Computed values

1. α-cristobalite SiO2(101) with 4.9 single silanols per nm², reaction O-Ta(NMe2)4* → O-Ta(NMe2)2(NMeCH2)* + HNMe2 (hydrogen transfer between ligands; following O-H* + Ta(NMe2)5 → O-Ta(NMe2)4* + HNMe2; the grafted Ta is bonded to one O of the surface), 1.63 nm² cell: r2SCAN+rVV10 new Ta-C bond length in the product 2.17 angstrom